Simulation summary

Calculations on an interstitial boron atom in monoclinic HfO2 in P21/c (net spin 1 μB at charge +2 and 0 μB at charge +1, in a metastable form at charge +1) with HISS (remark: one charge is never the lowest (negative U); the host also self-traps holes; such values missed their lab check) yield a vertical emission energy for radiative hole capture at charge state +1 of 2.68 eV and a vertical photoionization energy for hole emission from charge state +2 of 5.90 eV.
Calculations on an Al atom (bonded to C and Cl, and to 3 Rh of the surface) of intact adsorbed AlMe2Cl on uncovered (111) face of rhodium (coverage 1.01 per nm²) with PBEsol ΔSCF on r²SCAN+rVV10 geometries (remark: not checked against measurements; partly dissociated, with a bond stretched by over 18%; at best metastable, as a reacted form is lower) yield an Al 2p3/2 binding energy shift relative to Al bonded to 2 C and Cl in gas-phase AlMe2Cl, with the work function of the adsorbate-free surface added of -2.33 eV.